{"formula": "ordered Hf0.25Zr0.5Ti0.25O2", "sg": "C222", "case": "+3% biaxial strain in the (001) plane, other dimensions held", "xc": "DFT-PBEsol", "energy relative to the unstrained cell [meV/atom]": 26.81, "mean in-plane stress, positive in tension [GPa]": 10.52}
{"formula": "MnSbS3", "sg": "R-3", "case": "-1.6% biaxial strain in the (0001) plane", "xc": "vdW-DF-C09", "net magnetic moment [μB/atom]": 0.00}